First-principles data

formula, space group, system, functional, remark, result
InN (indium nitride), P63mc, "intrinsic I_1 fault on the (0001) plane, n-type, carrier concentration 2×10²⁰ cm⁻³", LDA on r2SCAN geometries, not checked against measurements, planar fault energy 32.7 mJ/m²
underdense amorphous InGaZnO4 of density 4.75 g/cm³, -, "O atom (bonded to 1 In, 1 Ga and 2 Zn; 3.32 Å from the defect) at an O vacancy (charge +2; the missing O was bonded to 2 In and 1 Zn; nearest metals In at 2.2 Å, Zn at 2.3 Å, In at 2.4 Å, Ga at 3.2 Å and In at 3.5 Å)", LAK on r2SCAN geometries, such values missed their lab check; a learned potential made the glass; includes a lasting rearrangement of the glass, C_Q(¹⁷O) 3.18 MHz
reaction RuCl2(CO)3* + Si* → RuCl(CO)3* + SiCl* on Ru/Si-terminated CsCl-type RuSi(110), -, -, harmonic transition-state theory on rev-vdW-DF2, this method missed its lab check on barriers, "log10 of the forward rate coefficient in s⁻¹ per surface site at 200 °C, for unit coverages of the reactants 8.5; log10 of the forward rate coefficient in s⁻¹ per surface site at 300 °C, for unit coverages of the reactants 9.2; log10 of the forward rate coefficient in s⁻¹ per surface site at 400 °C, for unit coverages of the reactants 9.7; lg(k_rev/s⁻¹) at 300 °C, site-normalised, unit coverages 1.8"
monoclinic HfO2, P21/c, "C on O's site, on the O site with 4 Hf neighbours at a mean 2.20 Å, net spin 1 μB at charge +1 and 0 μB at charge 0, in a metastable form at charge +1", DD-r2SCAN, one charge is never the lowest (negative U), ΔQ in the one-dimensional configuration coordinate diagram (+1/0) 2.95 amu^½ Å; peak atomic displacement for the +1/0 charge-state pair 0.17 Å
Au2InGa2, P63/mmc, r2SCAN lattice parameters and atomic positions, DFT-PBEsol, -, "product of bulk resistivity and electron mean free path for current along a, with constant mean free path 10.3 ×10⁻¹⁶ Ω m²; ρ₀λ product along c (constant mean free path approximation) 18.6 ×10⁻¹⁶ Ω m²; resistivity times electron mean free path (same λ for all states, from the directional mean of the conductivity) 12.1 ×10⁻¹⁶ Ω m²"
dimer-reconstructed Si(100)-(2×1) surface with each dimer atom capped by one Cl, -, "etch step (*Si)GeCl3 → *SiCl + GeCl2(g) (GeCl2 leaving; once the site has reacted with 2 Cl2; Ge in place of the reacting Si atom), simulation cell with a 1.18 nm² cross-section parallel to the surface", HSE06-D3(BJ)//r2SCAN+rVV10 with a ωB97M-V cluster correction, r2SCAN+rVV10 missed its lab check on barriers; includes the strain of a crowded layer, "activation energy barrier, intermediate as reference 0.17 eV; reverse barrier from the adsorbed products 1.14 eV; highest overall barrier between any state and a later state, with the desorption step counted 0.44 eV"
a-InGaZnO (In:Ga:Zn = 4:1:1), -, "O atom (bonded to 3 In; to 3 In and 1 Ga without the defect; 2.87 Å from the defect) at an O vacancy holding one H (charge -1; as H on metal; the missing O was bonded to 1 In and 2 Ga; nearest metals Zn at 1.7 Å, In at 1.8 Å, In at 2.3 Å, In at 2.4 Å and Ga at 3.5 Å)", LAK on r2SCAN geometries, "such values missed their lab check; a learned potential made the glass; metals trap two of the electrons, and in HSE06 such forms are almost never as stable as charge +1; the sign means little, as η is near 1", C_Q(¹⁷O) 2.83 MHz
3-layer stack of H-MoTe2 in AbA BcB CaC stacking, -, "planes listed from the bottom, A/B/C for anions, doped via symmetric top and back gates, Fermi-Dirac smearing of 300 K, atomic coordinates frozen", rev-vdW-DF2, not checked against measurements, proportion of carriers residing in layer 1 from the bottom for a total sheet electron density of 1×10¹³ cm⁻² 0.40; proportion of carriers residing in layer 2 from the bottom for a total sheet electron density of 1×10¹³ cm⁻² 0.43; proportion of carriers residing in layer 3 from the bottom for a total sheet electron density of 1×10¹³ cm⁻² 0.17; proportion of carriers residing in layer 1 from the bottom for a total sheet electron density of 3×10¹³ cm⁻² 0.39; proportion of carriers residing in layer 2 from the bottom for a total sheet electron density of 3×10¹³ cm⁻² 0.40; proportion of carriers residing in layer 3 from the bottom for a total sheet electron density of 3×10¹³ cm⁻² 0.21
elementary step SiBr3I* → SiBr3* + I* over the silicon-terminated (021) facet of C49-phase TiSi2 (axis convention a < c < b), -, -, RPBE//rev-vdW-DF2, -, E_TS − E(gas-phase reactant) 0.43 eV
reaction Ge(SH)2⁺(g) → Ge(SH)⁺(g) + SH(g), -, -, ωB97M-V//ωB97X-D3(BJ), not checked against measurements, energy change on dissociation at 0 K 1.55 eV
isolated Ga⁰–Os⁰ atom pair, -, "lowest state found, classical two-body scattering using the repulsive portion of V(R), COM collision energy", scalar-relativistic MP2, "not checked against measurements; less sure, as one determinant describes the pair poorly", momentum-transfer cross section at 100 eV 4.52 Å²
fragmentation of surface-bound Mo(NH2)(HI)I into surface-bound Mo(NH2)I and HI on the (001) face of beta-Mo2N terminated by molybdenum and nitrogen, -, -, harmonic transition-state theory on optB88-vdW//rev-vdW-DF2, the same calculation in rev-vdW-DF2 missed its lab check on barriers, log10 of the forward rate constant in s⁻¹ at 200 °C 8.9; log10 of the forward rate constant in s⁻¹ at 300 °C 9.6; log10 of the forward rate constant in s⁻¹ at 400 °C 10.1
V_OH defect (one H inside an O vacancy) in a-In-Ga-Zn-O with In:Ga:Zn = 4:2:3, -, "total charge 0, r(H–Zn) = 1.64 Å, r(H–In) = 2.15 Å, r(H···O) = 2.78 Å to the nearest O", DFT-r2SCAN, a learned potential made the glass, Bader charge of H -0.46 e
IrAl, Pm-3m, "Cu substituting for Ir at the (110) antiphase boundary, R = 1/2[1-11], after in-plane sliding away from the ideal structure", PBEsol on r2SCAN geometries, not checked against measurements; the reference site may not be converged, "E_seg at the site nearest the fault plane, negative for binding -0.422 eV"
Mg-Ti co-doped wurtzite GaN with 16.7% Mg and 16.7% Ti on the cation sites, -, "(0001) film, in-plane biaxial strain -2%, a single quasi-random Ga32Mg8Ti8N48 configuration", r2SCAN+rVV10, -, Ga effective coordination number 3.9; mean bond distance of Ga to its bonded neighbours 1.931 Å; Mg effective coordination number 3.9; mean bond distance of Mg to its bonded neighbours 2.029 Å; Ti effective coordination number 3.9; mean bond distance of Ti to its bonded neighbours 1.911 Å
Mo (molybdenum), Im-3m, "C_i migration, CH4/H2 atmosphere at 1 bar per gas, treated as a dilute solid solution with no compound precipitation", r2SCAN+rVV10 + harmonic transition-state theory on rescaled r2SCAN geometries and vibrations, the same calculation in r2SCAN missed its lab check on diffusivities, log10 permeability in atoms/(m·s) at 100 °C -21.2; log10 permeability in atoms/(m·s) at 400 °C 0.7; log10 permeability in atoms/(m·s) at 800 °C 11.0
bare W(110), -, "ordered monolayer of the phosphonic acid C11H25O4P (R-PO(OH)2 → RPO3H* + ½ H2, R = 11-hydroxyundecyl), 3.54 molecules per nm², 1 per cell", optB88-vdW on rev-vdW-DF2 geometries, this kind of calculation missed its lab check; such changes were mostly too negative; noisy by about 0.05 eV, work function shift ΔΦ on coating -1.90 eV
amorphous SiO2 with 4.1 OH per 100 Å² of surface, -, "W(CO)6 adsorbed on a full inhibitor layer of (dimethylamino)trimethylsilane (bound by SiMe3(NMe2) + H* → SiC3H9* + C2H7N; 2.8 per nm²), less one molecule per cell,, cell footprint 1.45 nm²", optB88-vdW//r2SCAN+rVV10, not checked against measurements; one patch of a glass that a learned potential made; the slab has a lower form, "molecular E_ads, negative for exothermic adsorption -0.80 eV"
tetragonal (P42/nmc) ZrO2 co-doped with 12.5 at.% La and 12.5 at.% Nb (cation basis), -, "σ = 0, single SQS configuration, Zr24La4Nb4O64", DFT (LDA), the same calculation in r2SCAN+rVV10 missed its lab check, mean static k value at fixed strain 35.4; minimum principal value of the static relative permittivity tensor at fixed strain 26.5; intermediate principal static dielectric constant at constant strain 39.3; largest eigenvalue of the static dielectric tensor at fixed strain 40.4
non-crystalline Ga-Zn oxide of metal composition Ga:Zn = 5:1, -, "O atom (bonded to 3 Ga; 3.26 Å from the defect) at an O vacancy holding two H (charge 0; as two H on metals; the missing O was bonded to 2 Ga and 2 Zn; nearest metals Zn at 1.8 Å, Ga at 2.0 Å, Ga at 2.1 Å, Zn at 2.3 Å and Ga at 3.3 Å)", DFT-r2SCAN, not checked against measurements; a learned potential made the glass; with the core hole its sign may differ, "O 1s binding energy shift in the initial-state approximation, relative to the O mean in the pristine film -0.34 eV; initial-state O 1s core-level shift (CLS) from the same atom's binding energy in the pristine structure 0.13 eV"
PtTe2 (platinum ditelluride), P-3m1, r2SCAN lattice parameters and atomic positions, r2SCAN+SOC + Boltzmann transport with a constant mean free path, "the same calculation in r2SCAN missed its lab check; without dispersion, so weakly bound layers or chains may lie too far apart", "ordinary Hall effect (OHE) coefficient in a weak a-axis magnetic field at 295 K (negative for electrons) -11.4 ×10⁻¹⁰ m³/C; ordinary part of the weak-field Hall coefficient at 295 K for H//c (R_H < 0 if electron-like) -7.13 ×10⁻¹⁰ m³/C; orientation-averaged normal Hall coefficient at 295 K (low field, negative for n-type conduction) -9.98 ×10⁻¹⁰ m³/C"
ZnO (zinc oxide), -, "H_i-Va_Zn associate, charge +1, spin 1, about Cs symmetry, nucleus: H with 1 O at 0.98 Å, part of the defect, 2.81 Å from the atom with the most spin", PBEsol on HSE06 geometries, -, ¹H Fermi contact coupling -0.08 MHz; electron–nuclear dipolar coupling A_dip of ¹H (A∥ = A_iso + 2A_dip) -0.45 MHz; net unpaired spin inside the atomic Voronoi polyhedron 0.000 electrons
regular Al-O bond near the interface of Al2O3 on GaN(0001), -, "1.6 Å into the amorphous Al2O3 from interface 1, the Ga face, (0001), of GaN against Al2O3, total charge 0, reaction: among the atoms of Al-O + HF, a step that breaks O-Al, Al-O and O-Al and forms Ga-O, O-Al, O-Al, O-Al, Al-O and Al-F", RPBE, one path at one site in one model; a more direct path may be much lower; not checked against measurements, transition-state energy relative to the isolated neutral site and gas-phase HF 2.21 eV
bare copper(111), -, "reaction RuO4 → RuO4* (between the inhibitors) at a full inhibitor layer of 1-hexyne (bound by BuCCH → C6H9* + ½ H2; 6.1 per nm²), cell footprint 1.48 nm²", optB88-vdW//r2SCAN+rVV10, "not checked against measurements; the inhibitors move aside, over an unknown barrier", "reaction energy with the products still adsorbed, referenced to the separated reactants -1.07 eV"